PBE predicts that a 2D sheet of gallium(II) telluride has an electron effective mass m* of 0.28 m₀. PBEsol gives SnZr3O8 in Amm2 (on the lattice of CeZr3O8) an electron effective mass m* of 0.62 m₀. LAK gives cubic CsPbBr3 in Pm-3m (+0.75% biaxial strain in the (001) plane) an electron effective mass m* of 0.26 m₀. LDA predicts that zirconium(IV) iodide in P-43m (+2% biaxial strain in the (001) plane) has an electron effective mass m* of 1.73 m₀. vdW-DF-cx gives stannic oxide in I4/m (+0.8% uniaxial strain along [001]) an electron effective mass m* of 0.28 m₀. In experiments on unstrained SnO2 (P42/mnm), the electron mass is 0.3 m_e (density-of-states). PBE gives double perovskite Cs2AgInF6 (+3% uniaxial strain along [001]) an electron effective mass m* of 0.44 m₀. vdW-DF predicts that BaPbZr2O6 in Pmm2 (+3% biaxial strain in the (001) plane) (remark: doubtful) has an electron effective mass m* of 0.90 m₀. LDA predicts that MgSn2ZnO4 in P4/nmm (at 3 GPa) (remark: doubtful) has an electron effective mass m* of 0.61 m₀.